We ran MACE-MPA-0 (machine-learned potential) on the ThCr2Si2-type BaRh2As2(101) surface (7.7 Å film) and found that its surface energy is 0.71 J m⁻².
When the (11-20) surface of SiSn [P3m1] (8.5 Å film, hydrogen-capped) is calculated with PET-MAD-S 1.6 (machine-learned potential), the γ (relative to bulk and molecular H2) is 0.397 J m⁻².
We ran r2SCAN on 4H(b)-tantalum(IV) selenide (remark: doubtful: it includes the strain energy of another functional's geometry) and found that its enthalpy of formation is -0.89 eV/atom.
We ran r²SCAN+SOC on TiVGe4 [F222] and found that its near-Fermi-level density of states (DOS, window half-width ≈ 0.4 eV) is 0.434 states/eV per atom.
When the (010) surface of TiNbB2 [Amm2] (6.6 Å film) is calculated with PBE, the average nearest-neighbor distance is 2.036 angstrom, the slab thickness d between the centres of the outermost atoms is 4.829 angstrom and the minimum distance between any two atoms is 1.747 angstrom.
We ran PET-OMat-S+D3(BJ) (machine-learned potential) on Au-site Hg (Hg_Au) in rubidium auride [Pm-3m] (1 in 16) and found that its energy of substitution is -0.12 eV.
When a two-dimensional structure of ordered Zr0.5Ti0.5Se2 is calculated with PBE, the work function φ is 5.32 eV.
When the corundum-type indium sesquioxide(0001) surface (7.3 Å film) is calculated with PBE0@PBE, the EA is 4.57 eV. Experiment gives In2O3 (Ia-3) an electron affinity of 4.5 eV.
We ran HSE03 on a neutral Nb-on-La antisite in Ba2LaNbO6 [C2/m] (40-atom cell) (remark: doubtful: the moment doesn't fit the electron count, so bands are partly filled on this k-mesh) and found that its theoretical largest Eg near the Fermi energy is 2.601 eV, its theoretical energy gap between occupied and unoccupied states is 0.000 eV, its total magnetic moment per cell is 1.5 μB and its maximum spin magnetic moment on a single atom is 0.472 μB.
We ran PBEsol on Sn substituting for Ga (next to 3 As and 1 Sb) in InGa2AsSb2 [P3m1] (1 in 8) and found that its a-axis lattice constant is 4.370 angstrom, its length of lattice vector c is 10.64 angstrom, its average distance from the dopant site to its 4 nearest neighbors is 2.772 angstrom and its change in cell volume per atom is 2.590 %.
We ran r2SCAN on S-site Cl (Cl_S) (4-fold site) in PbSbS2Br [C2/m] (1 in 12) and found that its theoretical largest Eg near the Fermi energy is 1.278 eV and its theoretical energy gap between occupied and unoccupied states is 0.000 eV.
When NbWMo2S8 [Cm] is calculated with PBE+D3(BJ), the average volume per atom is 17.3 Å³ per atom.